First-principles data

We ran r²SCAN+rVV10 on MgHg3O4 [C2] and found that its mass per unit volume is 10.16 g/cm³, its energy above the convex hull of competing phases is 49 meV atom⁻¹ and its cohesion energy is 2.97 eV per atom.
When TcAu₂Tl₅ [#150] is calculated with DFT-r2SCAN, the mass per unit volume is 12.06 g/cm³, the energy above the convex hull of competing phases is 77 meV atom⁻¹, the cohesion energy is 2.91 eV per atom and the DOS at the Fermi level is 0.50 per eV per atom.
We ran DFT-r2SCAN on NaSrNbVO6 [P21] and found that its mass per unit volume is 4.87 g/cm³, its energy above the convex hull of competing phases is 32 meV atom⁻¹ and its cohesion energy is 5.97 eV per atom.
When ZnSn₂SiO₅ [#19] is calculated with r²SCAN+rVV10, the mass per unit volume is 4.95 g/cm³, the energy above the convex hull of competing phases is 84 meV atom⁻¹ and the cohesion energy is 5.04 eV per atom.
When Ba₄CuInBi₄ [#33] is calculated with DFT-r2SCAN, the mass per unit volume is 6.54 g/cm³, the energy above the convex hull of competing phases is 61 meV atom⁻¹, the cohesion energy is 3.22 eV per atom and the DOS at the Fermi level is 0.01 per eV per atom.
When Bi₂IrO₇ [#14] is calculated with r²SCAN+rVV10, the mass per unit volume is 9.03 g/cm³, the energy above the convex hull of competing phases is 57 meV atom⁻¹, the cohesion energy is 4.23 eV per atom and the DOS at the Fermi level is 0.30 per eV per atom.
We ran DFT-r2SCAN on Ag₃ZnO₂ [#25] and found that its mass per unit volume is 7.99 g/cm³, its energy above the convex hull of competing phases is 58 meV atom⁻¹, its cohesion energy is 3.20 eV per atom and its DOS at the Fermi level is 0.22 per eV per atom.
We ran DFT-r2SCAN on Ca₂SnPF₃ [#1] and found that its mass per unit volume is 3.10 g/cm³, its energy above the convex hull of competing phases is 440 meV atom⁻¹ and its cohesion energy is 4.42 eV per atom.
When Pb3Se4 [P2] is calculated with r²SCAN+rVV10, the mass per unit volume is 7.72 g/cm³, the energy above the convex hull of competing phases is 23 meV atom⁻¹ and the cohesion energy is 3.42 eV per atom.
When Ga₂RuO₆ [#26] is calculated with DFT-r2SCAN, the mass per unit volume is 5.48 g/cm³, the energy above the convex hull of competing phases is 74 meV atom⁻¹ and the cohesion energy is 4.71 eV per atom.
When PdInF₅ [#194] is calculated with DFT-r2SCAN, the mass per unit volume is 6.36 g/cm³, the energy above the convex hull of competing phases is 266 meV atom⁻¹ and the cohesion energy is 3.50 eV per atom.
We ran DFT-r2SCAN on Ca₃O₂ [#193] and found that its mass per unit volume is 2.71 g/cm³, its energy above the convex hull of competing phases is 205 meV atom⁻¹, its cohesion energy is 4.76 eV per atom and its DOS at the Fermi level is 0.38 per eV per atom.
When Y2PtZrO6 [Cm] is calculated with DFT-r2SCAN, the mass per unit volume is 6.88 g/cm³, the energy above the convex hull of competing phases is 125 meV atom⁻¹ and the cohesion energy is 6.75 eV per atom.
We ran r²SCAN+rVV10 on ReRhP2 [C2/m] and found that its mass per unit volume is 9.71 g/cm³, its cohesion energy is 5.70 eV per atom and its DOS at the Fermi level is 0.319 per eV per atom.
We ran DFT-r2SCAN on Sr₂AlGeRu₂O₁₀ [#13] and found that its mass per unit volume is 5.20 g/cm³, its energy above the convex hull of competing phases is 32 meV atom⁻¹ and its cohesion energy is 5.44 eV per atom.
We ran DFT-r2SCAN on CuMgAuO₂ [#14] and found that its mass per unit volume is 9.46 g/cm³, its energy above the convex hull of competing phases is 69 meV atom⁻¹, its cohesion energy is 4.37 eV per atom and its DOS at the Fermi level is 0.11 per eV per atom.
We ran r²SCAN+rVV10 on Y3CuAs2O2 [P-6m2] and found that its mass per unit volume is 5.90 g/cm³, its energy above the convex hull of competing phases is 73 meV atom⁻¹, its cohesion energy is 5.95 eV per atom and its DOS at the Fermi level is 0.10 per eV per atom.
When PbZrF₈ [#119] is calculated with DFT-r2SCAN, the mass per unit volume is 5.91 g/cm³, the energy above the convex hull of competing phases is 23 meV atom⁻¹ and the cohesion energy is 4.58 eV per atom.
Measurements on MnPO4 (Pnma) find a density of 3.4 g/cm³ (purpurite). When MnPO₄ [#62] is calculated with DFT-r2SCAN, the mass per unit volume is 3.62 g/cm³, the energy above the convex hull of competing phases is 14 meV atom⁻¹ and the cohesion energy is 5.28 eV per atom.
We ran r²SCAN+U on Cu2FeSc4AlO10 [P-6m2] and found that its mass per unit volume is 4.32 g/cm³ and its energy above the convex hull of competing phases is 31 meV atom⁻¹.
When Mo2SiO5 [R32] is calculated with DFT-r2SCAN, the mass per unit volume is 5.27 g/cm³, the energy above the convex hull of competing phases is 38 meV atom⁻¹, the cohesion energy is 6.05 eV per atom and the DOS at the Fermi level is 0.06 per eV per atom.
We ran r²SCAN+rVV10 on BiBO₃ [#167] and found that its mass per unit volume is 6.88 g/cm³, its energy above the convex hull of competing phases is 27 meV atom⁻¹ and its cohesion energy is 5.46 eV per atom.
When CaGeO₂(O₂) [#51] is calculated with DFT-r2SCAN, the mass per unit volume is 4.59 g/cm³, the energy above the convex hull of competing phases is 234 meV atom⁻¹ and the cohesion energy is 4.77 eV per atom.
When NpPd₂Sb [#8] is calculated with r²SCAN+rVV10, the mass per unit volume is 11.31 g/cm³, the cohesion energy is 4.87 eV per atom and the DOS at the Fermi level is 0.345 per eV per atom.
When SrCuScF6 [P-1] is calculated with DFT-r2SCAN, the mass per unit volume is 4.30 g/cm³, the energy above the convex hull of competing phases is 87 meV atom⁻¹, the cohesion energy is 5.20 eV per atom and the DOS at the Fermi level is 0.02 per eV per atom.
When Ca2VWO6 [P21/c] is calculated with r²SCAN+U, the mass per unit volume is 5.91 g/cm³ and the energy above the convex hull of competing phases is 4 meV atom⁻¹.
When Sc₂AlN₃ [#156] is calculated with DFT-r2SCAN, the mass per unit volume is 3.97 g/cm³, the energy above the convex hull of competing phases is 42 meV atom⁻¹, the cohesion energy is 6.29 eV per atom and the DOS at the Fermi level is 0.04 per eV per atom.
When Pd2HfO6 [Pnnm] is calculated with DFT-r2SCAN, the mass per unit volume is 7.96 g/cm³, the energy above the convex hull of competing phases is 75 meV atom⁻¹ and the cohesion energy is 5.00 eV per atom.
When NiSiO₄ [#2] is calculated with r²SCAN+U, the mass per unit volume is 3.63 g/cm³ and the energy above the convex hull of competing phases is 27 meV atom⁻¹.
When CaNiIn2O5 [Pbam] is calculated with r²SCAN+U, the mass per unit volume is 6.29 g/cm³ and the energy above the convex hull of competing phases is 65 meV atom⁻¹.
We ran DFT-r2SCAN on Ta₂MoO₈ [#8] and found that its mass per unit volume is 6.39 g/cm³, its energy above the convex hull of competing phases is 40 meV atom⁻¹ and its cohesion energy is 6.72 eV per atom.
We ran DFT-r2SCAN on BaZn₂AsP [#62] and found that its mass per unit volume is 5.61 g/cm³ and its cohesion energy is 3.10 eV per atom.